DFT results

Q: What does Boltzmann equation in r²SCAN give for La4BiO4I (space group C2/m) (temperature: 300)?
A: The BTE-calculated mean phonon thermal conductivity κph at room temperature using the r²SCAN functional is 2.97 W/(m K), the lowest principal lattice thermal conductivity at room temperature from the phonon Boltzmann equation with r2SCAN force constants is 1.70 W/(m K), the max-to-min anisotropy ratio of the phonon thermal conductivity at room temperature from r²SCAN BTE calculations is 2.46, the ⟨Γ/ω⟩ (phonon BTE, r2SCAN, 300 K) is 2.10 % and the wave-like tunneling fraction of the lattice thermal conductivity at room temperature from the Boltzmann transport equation with r2SCAN is 6.00 %.

Task: estimate the Boltzmann equation in r²SCAN result for CsAlSeS (space group Cc) (temperature: 300).
Answer: BTE-calculated mean phonon thermal conductivity κph at room temperature using the r²SCAN functional 0.95 W/(m K), lowest principal lattice thermal conductivity at room temperature from the phonon Boltzmann equation with r2SCAN force constants 0.32 W/(m K), max-to-min anisotropy ratio of the phonon thermal conductivity at room temperature from r²SCAN BTE calculations 6.82, mean phonon Γ/ω (r2SCAN, 300 K) 4.1 % and wave-like tunneling fraction of the lattice thermal conductivity at room temperature calculated with r2SCAN 9.00 %